Computed values

amorphous-phase GeO2, reaction Ge-O + CH3OH → Ge-OCH3 + H-O of one molecule with one Ge-O bond, at one 1.77 Å bond picked for a low transition state, with the attacked Ge bonded to 4 O, and the leaving O to 2 Ge at an angle of 124° to the bond, in the product / r2SCAN+rVV10 (remark: a learned potential made the glass) / Ge···O separation of the attacked centre and the leaving atom 3.27 Å / distance of the molecule's oxygen atom from the attacked germanium atom 1.77 Å / separation between the incoming molecule's O and the transferred H 1.68 Å / r(leaving O···transferred H) 0.99 Å